Computed values

[hybrid DFT (HSE06)] monoclinic vanadium niobium tungsten carbide (VNbW₂C₂) (space group Pm, monoclinic), on the lattice of TaNbW2C2: D(E) averaged from about 0.2 eV below to about 0.2 eV above E_F = 0.376 states/eV per atom
[hybrid DFT (HSE06)] cubic intermetallic HfPdAgGa (space group F4̄3m, cubic): D(E) averaged from about 0.2 eV below to about 0.2 eV above E_F = 0.269 states/eV per atom, mean carrier speed at the Fermi energy = 6.781 10⁵ m/s
[r2SCAN+rVV10] rhombohedral barium calcium copper germanide (BaCaCuGe) (space group R3m, rhombohedral): D(E) averaged from about 0.2 eV below to about 0.2 eV above E_F = 0.747 states/eV per atom, mean carrier speed at the Fermi energy = 3.043 10⁵ m/s
[DFT (r2SCAN)] tetragonal intermetallic YAu₂ (space group I4/mmm, tetragonal): D(E) averaged from about 0.2 eV below to about 0.2 eV above E_F = 0.347 states/eV per atom, mean carrier speed at the Fermi energy = 6.879 10⁵ m/s, ħω_p (directional average) = 4.910 eV, free-carrier plasma energy in the ab plane = 4.809 eV, intraband plasma frequency ω_p (E ∥ c) = 5.107 eV, (ρλ)_avg over directions = 15.87 10⁻¹⁶ Ω m²
[r2SCAN+D3(BJ)] rhombohedral indium phosphide (In₃P₂) (space group R3̄m, rhombohedral): D(E) averaged from about 0.2 eV below to about 0.2 eV above E_F = 0.213 states/eV per atom
[DFT (LDA)] tetragonal intermetallic TiNbAl₂ (space group P4/mmm, tetragonal): D(E) averaged from about 0.2 eV below to about 0.2 eV above E_F = 0.627 states/eV per atom, mean carrier speed at the Fermi energy = 4.623 10⁵ m/s
[rVV10] monoclinic Nb₂PdS₄Se₂ (space group C2/m, monoclinic), +1% uniaxial strain along [010]: D(E) averaged from about 0.2 eV below to about 0.2 eV above E_F = 0.180 states/eV per atom, E_strained − E_unstrained = 0.979 meV atom⁻¹, uniaxial stress (tension positive) = 1.422 GPa
[DFT (r2SCAN)] tetragonal intermetallic HfZnAl₂ (space group I4/mmm, tetragonal): D(E) averaged from about 0.2 eV below to about 0.2 eV above E_F = 0.596 states/eV per atom, mean carrier speed at the Fermi energy = 5.401 10⁵ m/s, ħω_p (directional average) = 5.674 eV, free-carrier plasma energy in the ab plane = 5.692 eV, intraband plasma frequency ω_p (E ∥ c) = 5.637 eV, (ρλ)_avg over directions = 9.837 10⁻¹⁶ Ω m²
[HISS] tetragonal intermetallic TaRh₂Ga (space group I4/mmm, tetragonal), on the lattice of HfRh2Ga: D(E) averaged from about 0.2 eV below to about 0.2 eV above E_F = 0.242 states/eV per atom, mean carrier speed at the Fermi energy = 3.989 10⁵ m/s
[hybrid DFT (HSE06)] monoclinic barium tungsten arsenide (BaWAs₃) (space group C2/m, monoclinic): D(E) averaged from about 0.2 eV below to about 0.2 eV above E_F = 0.266 states/eV per atom
[hybrid DFT (HSE06)] cubic platinum gallium silicide (PtGaSi) (space group F4̄3m, cubic): D(E) averaged from about 0.2 eV below to about 0.2 eV above E_F = 0.310 states/eV per atom, mean carrier speed at the Fermi energy = 10.12 10⁵ m/s
[MS1] Ca2Au3 (space group P-3m1): D(E) averaged from about 0.2 eV below to about 0.2 eV above E_F = 0.340 states/eV per atom
[DFT (PBEsol)] orthorhombic GeMoSi (space group Imm2, orthorhombic), on the lattice of TiGeSi: D(E) averaged from about 0.2 eV below to about 0.2 eV above E_F = 0.362 states/eV per atom, mean carrier speed at the Fermi energy = 4.701 10⁵ m/s, ħω_p (directional average) = 4.031 eV, (ρλ)_avg over directions = 16.05 10⁻¹⁶ Ω m²
[r2SCAN+SOC] CuAuSn (space group R-3m), on the lattice of CuInSn: D(E) averaged from about 0.2 eV below to about 0.2 eV above E_F = 0.374 states/eV per atom
[DFT (r2SCAN)] Ru2CuAl3 (space group Cmmm), at 2.5 GPa: D(E) averaged from about 0.2 eV below to about 0.2 eV above E_F = 0.294 states/eV per atom
[HSEsol+SOC] rhombohedral Ge₂La₂Te (space group R3̄m, rhombohedral): D(E) averaged from about 0.2 eV below to about 0.2 eV above E_F = 0.285 states/eV per atom
[GFN1-xTB (tight binding)] rock-salt boron phosphide: D(E) averaged from about 0.2 eV below to about 0.2 eV above E_F = 0.383 states/eV per atom, mean carrier speed at the Fermi energy = 11.15 10⁵ m/s, E − E_ZB = 957.6 meV atom⁻¹
[DFT (r2SCAN)] rhombohedral intermetallic NbAgCo₃Ni (space group R3m, rhombohedral), +1.5% biaxial strain in the (0001) plane, other dimensions held: D(E) averaged from about 0.2 eV below to about 0.2 eV above E_F = 0.858 states/eV per atom, spin polarization P close to the Fermi level = -35.87 %, highest spin magnetic moment among all atomic sites = 1.709 Bohr magnetons, E_strained − E_unstrained = 8.422 meV atom⁻¹, mean in-plane stress σ_∥ (positive = tensile) = 6.650 GPa
[rev-vdW-DF2] tetragonal IrO₂ (iridium oxide) (space group P4₂/mnm, tetragonal), -3.6% biaxial strain in the (110) plane, other dimensions held: D(E) averaged from about 0.2 eV below to about 0.2 eV above E_F = 0.434 states/eV per atom
[optB86b-vdW] CdY2Ag (space group P4/mmm), -1.2% biaxial strain in the (001) plane: D(E) averaged from about 0.2 eV below to about 0.2 eV above E_F = 1.008 states/eV per atom, mean carrier speed at the Fermi energy = 2.814 10⁵ m/s, E_strained − E_unstrained = 1.706 meV atom⁻¹, mean in-plane stress σ_∥ (positive = tensile) = -0.556 GPa
[hybrid DFT (HSE06)] CaZr2Ni2 (space group I4/mmm), on the lattice of CaZr2Ir2: D(E) averaged from about 0.2 eV below to about 0.2 eV above E_F = 0.456 states/eV per atom
[LDA (VWN)] tetragonal intermetallic YAg₂ (space group I4/mmm, tetragonal): D(E) averaged from about 0.2 eV below to about 0.2 eV above E_F = 0.421 states/eV per atom, mean carrier speed at the Fermi energy = 5.741 10⁵ m/s
[hybrid DFT (HSE06)] rhombohedral intermetallic Sr₂PtCu (space group R3m, rhombohedral): D(E) averaged from about 0.2 eV below to about 0.2 eV above E_F = 0.661 states/eV per atom, mean carrier speed at the Fermi energy = 4.501 10⁵ m/s
[r2SCAN-L] rhombohedral intermetallic VNb₄ (space group R3̄m, rhombohedral), on the lattice of VMo4: D(E) averaged from about 0.2 eV below to about 0.2 eV above E_F = 1.456 states/eV per atom